DFT results

revPBE gives tetragonal zirconium tungsten oxide ZrWO5 (space group No. 107) (remark: doubtful) a mean electron effective mass of 0.43 electron masses.
PBE+D3(BJ) gives hexagonal Mo3WS6Se2 (space group No. 187) a mean electron effective mass of 0.59 electron masses.
PBE predicts that monoclinic manganese tin molybdenum oxide Mn2SnMoO7 (space group No. 8) has a mean electron effective mass of 1.64 electron masses.
r2SCAN predicts that monoclinic copper indium aluminum oxide Cu2InAlO4 (space group No. 12) (-0.5% biaxial strain in the (001) plane) has a mean electron effective mass of 0.55 electron masses.
rev-vdW-DF2 predicts that monoclinic SnGe3Se3Te (space group No. 6) (+1.5% uniaxial strain along [010], other dimensions held) (remark: doubtful) has a mean electron effective mass of 0.24 electron masses.
r2SCAN+D3(BJ) gives trigonal Ga4Te2SeS (space group No. 156) a mean electron effective mass of 0.16 electron masses.
mBJ gives tetragonal TiAlPbLaO6 (space group No. 131) (remark: doubtful: the result may have an error that comes from the set-up or the analysis) a mean electron effective mass of 2.34 electron masses.
GLLB-SC predicts that trigonal ordered MoS0.5Te1.5 (space group No. 156) has a mean electron effective mass of 0.77 electron masses.
mBJ predicts that rhombohedral Ag3AsSe3 (space group No. 161) (+0.75% biaxial strain in the (0001) plane) (remark: doubtful: the k-points may have missed a band edge, or a crossing of bands) has a mean electron effective mass of 0.76 electron masses.
LDA predicts that HfGeSi4N8 (space group R3m) has a mean electron effective mass of 0.37 electron masses.
RPBE predicts that Sc5GaN6 (space group P2/m) (on the lattice of Sc5InN6) has a mean electron effective mass of 0.28 electron masses.
PBEsol predicts that tetragonal strontium calcium hafnium oxide SrCaHf2O6 (space group No. 99) has a mean electron effective mass of 0.57 electron masses.